First-principles data

bare W(110), reaction SiH3(NSi2H6) → SiH2(NSi2H6)* + H* at a full inhibitor layer of aniline (bound by aniline → C6H6N* + ½ H2; 2.0 per nm²), 1.48 nm² cell; rev-vdW-DF2//r2SCAN+rVV10 (remark: not checked against measurements; other bonds change too); reaction energy with the products still adsorbed, referenced to the separated reactants: -3.70 eV
amorphous InGaZnO_x (In/Ga/Zn molar ratio 1/3/6), O atom (bonded to 2 Ga and 1 Zn; 3.32 Å from the defect) at an O vacancy holding two H (charge +2; as one H on metal and a hydroxyl; the missing O was bonded to 1 Ga and 3 Zn; nearest metals Ga at 1.7 Å, Zn at 2.0 Å, Zn at 2.1 Å, Zn at 2.4 Å and Ga at 3.3 Å); r²SCAN (remark: such values missed their lab check; a learned potential made the glass; includes a lasting rearrangement of the glass); NQCC C_Q for ¹⁷O: 5.53 MHz; electric-field-gradient (EFG) asymmetry η: 0.44
HfZrO$_4$ [Pc, no. 7], carbon substituting for oxygen, polar orthorhombic phase, Hf and Zr in alternate (001) planes, charge -1, spin 1/2, on the O site with 2 Hf and 2 Zr at a mean 2.19 Å, about C1 symmetry, nucleus: O with 2 Hf at 2.13 to 2.23 Å and 2 Zr at 2.17 to 2.28 Å, 2.55 Å from the atom with the most spin; HSE06 (remark: this charge is never the stable one); isotropic part of the ¹⁷O hyperfine tensor: -22.6 MHz; ¹⁷O dipolar hyperfine coupling T (A∥ = a$_{iso}$ + 2T): -8.48 MHz; C$_Q$(¹⁷O): 1.09 MHz; EFG asymmetry (V$_{xx}$ − V$_{yy}$)/V$_{zz}$: 0.87; net spin within the atom's Voronoi cell: 0.056 electrons; s-projected spin magnetization within the atom's PAW sphere: 0.003 electrons
H2 adsorbed on Rh(111) precovered with 2.5 (EtCp) per nm², 1.57 nm² cell; r2SCAN+rVV10//rev-vdW-DF2 (remark: the same calculation in rev-vdW-DF2 missed its lab check on clean surfaces; an adsorbed state may be short-lived; it may split as it lands; the slab's lower magnetic state isn't used; the clean surface's cell may differ in width; it binds differently on the clean surface); weakening of adsorption relative to the clean surface (positive if weaker): 0.60 eV